DFT results

- HfTa2W8 [C2/m]: HSE06 volume 16.5 Å³ per atom
- KAgMnCl6 [P312]: r2SCAN+rVV10 largest spin moment on one atom 3.058 μB
- Sr4In2Zn6Sn3Ge5 [Fmm2], ε_biax = +1.5% in the (001) plane: HISS density of states within about 0.4 eV of the Fermi level 0.159 states/eV per atom
- ZrCu2Sn [P6_3/mmc], ε_biax = -2.4% in the (0001) plane: r2SCAN lattice constant a 4.193 Å, lattice constant c 8.627 Å, density 8.520 g/cm³, mean distance to the nearest neighbour 2.583 Å, shortest distance from Cu to its first shell of neighbours 2.510 Å, longest distance from Cu to its first shell of neighbours 3.059 Å
- LuNi2Si3 [I4/mmm], at the lattice parameters of ScNi2Si3: MS1 theoretical band gap 0.00 eV
- TiNb2Ru4Al [R-3m]: PET-OMat-S (machine-learned potential) (remark: without LO-TO splitting) highest zone-center phonon 286 cm⁻¹
- Sn5S2SeTe2 [R-3m], ε_biax = +1.6% in the (0001) plane: PET-OMAD-S (machine-learned potential) volume 27.1 Å³ per atom
- MgIrRuFeC [Pmmm]: MACE-MPA-0 (machine-learned potential) (remark: not the ground state) lowest optical phonon at the zone centre (negative if imaginary) 86.60 cm⁻¹